Computed values

ordered LaIn0.5Ga0.5(110) slab (Fm-3m, no. 225), film thickness 13.5 Å by v2-sregTM → E_vac − EF 3.2 eV
Al5IrNi3Pt(110) slab (P4mm, no. 99), film thickness 6.2 Å by HSEsol (remark: doubtful: the k-mesh, or the interpolation on it, may be too coarse) → E_vac − EF 5.0 eV
RhCoCu2Al6 (P3m1), (11-20) surface, 6.1 Å film by HSE06 → E_vac − EF 4.6 eV
GeLa3Pd3(010) slab (Imm2, no. 44), film thickness 8.6 Å by r²SCAN → E_vac − EF 3.2 eV
AgTbTe2(100) slab (P-421m, no. 113), film thickness 6.9 Å by GGA-PBEsol (remark: not the ground state; doubtful: the cell isn't fully relaxed) → E_vac − EF 5.2 eV
Pt2NiAg, (11-20) film, about 8 Å thick by HSE12 (remark: doubtful) → E_vac − EF 4.4 eV
ordered Hf1.5Zr0.5BiAs(11-20) slab (P3m1, no. 156), film thickness 7.8 Å by r²SCAN → E_vac − EF 4.1 eV
Ca5Mg4Y (P4/mmm), (101) surface, 15.2 Å film by optB88-vdW → E_vac − EF 2.1 eV
CaSSeY(11-20) slab (R3m, no. 160), film thickness 5.9 Å by HISS → E_vac − EF 2.2 eV
AgCuMg4(100) slab (I422, no. 97), film thickness 13.0 Å by r²SCAN → E_vac − EF 3.5 eV
Hf2Si(10-10) slab (P-62m, no. 189), film thickness 6.3 Å by vdW-DF2 → E_vac − EF 3.6 eV
Rb2TcCl2Br4 (I4/mmm), (101) surface, 5.8 Å film by LDA → E_vac − EF 5.1 eV